First-principles data

CuAl₂AsS₂ (space group I4̄m2)
functional: LDA
me*: 0.30 mₑ

SrLaNaSSe₂ (space group Cmcm)
functional: vdW-DF-C09
me*: 0.57 mₑ

InGaS₂ (space group R3m)
functional: HLE17
me*: 0.25 mₑ

Ba4CaO5 (space group I4/m)
functional: HSEsol+SOC
remark: doubtful
me*: 0.53 mₑ